crystal	symmetry	system	functional	remark	result
Ruddlesden-Popper Ba2SnO4	I4/mmm	Au substituting for Sn, 1 in 5	PBE0	-	calculated ε(lowest unoccupied) − ε(highest occupied) 2.185 eV; net magnetic moment of the simulation cell (spin only) 1 μB; maximum local spin moment 0.427 μB
YTaGe	P4/nmm	(100) surface, 8.0 Å film	DFT-HSE06	doubtful: it includes the strain energy of another functional's geometry	surface energy γ 1.88 J/m^2
GeBi4Te7	P-3m1	Nb(Bi) center (site 2 of 2), sublattice concentration 1/12	rVV10	-	substitution energy 0.74 eV
Fr2RbSb	P63/mmc	(0001) surface, 18.0 Å film	DFT-HSE06	-	ionization potential 2.02 eV
In2HfO5	Cmcm	-	GW (G0W0@PBEsol)	-	calculated E_g 3.75 eV
Heusler ScPd2Sn	-	(110) face, 9.2 Å thick layer	DFT-HSE06	-	WF 3.97 eV
Mg8O2AsS5	Cm	far pair	DFT-PBEsol	-	calculated largest spacing between adjacent energy levels near the Fermi level 1.452 eV; calculated ε(lowest unoccupied) − ε(highest occupied) 0.178 eV
CsLaTe2	R3m	(11-20) face, 4.7 Å thick layer	DFT-HSE06	-	surface energy γ 0.29 J/m^2
SrCaZr2N4	Imma	-	DFT-HSE06	-	E_f -1.22 eV atom⁻¹
Y2CoZn	P4/mmm	neutral Y(Zn) center, 32-atom simulation cell	DFT-PBEsol	-	density of states within about 0.4 eV of the Fermi energy 0.797 states/eV per atom; spin polarization near the Fermi level -8.04 %; net magnetic moment of the simulation cell (spin only) 3.968 μB; maximum local spin moment 0.761 μB
Ti4Co7Ge6	Im-3m	Si(Ge) center, sublattice concentration 1/12	DFT-PBEsol	-	substitution energy -0.66 eV
Li3MnO4	Pmn21	F substituting for O (site 1 of 3), 6.25% F	SOGGA	-	net magnetic moment of the simulation cell (spin only) 8.997 μB; maximum local spin moment 2.553 μB
Fe5Al2Si	Fmmm	In(Si) center, sublattice concentration 1/4	SevenNet-l3i5 (machine-learned potential)	-	substitution energy 2.74 eV
L12 TiPt3	Pm-3m	Cr(Ti) center, sublattice concentration 1/8	PBEsol+DMFT	-	maximum PM-phase persistent d-shell moment 4.322 μB; largest instantaneous d-shell magnetic moment 4.406 μB
Sc2BiO	P4/nmm	(001) surface, 8.3 Å film	HSEsol	-	density of states within about 0.2 eV of the Fermi energy 0.511 states/eV per atom
β-Ga2Se3	Cc	Ir substituting for Ga (site 1 of 2), 1 in 12	DFT (LDA)	-	calculated ε(lowest unoccupied) − ε(highest occupied) 0.092 eV
Ti3Nb2Al2C3	R-3m	neutral N interstitial, 40-atom cell	DFT-r2SCAN	-	maximum host-atom displacement Δr_max 0.204 Å
MgTaNi2	P4/mmm	Nb(Ta) center, sublattice concentration 1/8	PET-MAD-S 1.6 (machine-learned potential)	-	substitution energy 0.19 eV
ThNiAl	P31m	Ge(Al) center, sublattice concentration 1/9	SevenNet-0 (machine-learned potential)	-	substitution energy -0.41 eV
Cd2Zn4S3Te3	P3m1	Sb(Cd) center (next to 3 S and 1 Te), sublattice concentration 1/8	MACE-MPA-0+D3(BJ) (machine-learned potential)	-	substitution energy 1.91 eV
RhNbSe2Te2	Pm	ultrathin sheet, 1L	r2SCAN+rVV10	doubtful	ionization potential 5.23 eV
MgCd2S2Te	Cm	-	PBE0-1/3	-	average volume per atom 27.4 Å^3/atom
VRh	P4/mmm	(101) surface, 6.5 Å film	DFT-PBEsol	-	surface energy γ 2.65 J/m^2
HfZr2TiN4	P4mm	(110) face, 11.2 Å thick layer	DFT-HSE06	doubtful: it includes the strain energy of another functional's geometry	surface energy γ 1.46 J/m^2